| Formula | Symmetry | System | Method | Remark | Result |
|---|---|---|---|---|---|
| NbRu3Al2 | P4/mmm | neutral Nb vacancy, 24-atom cell | HSE | doubtful | DOS near EF (about ±0.4 eV) 0.500 states/eV per atom |
| Cu2HgS3SeSi | Cm | - | r2SCAN+D3(BJ) | - | electron effective mass 0.16 m0 |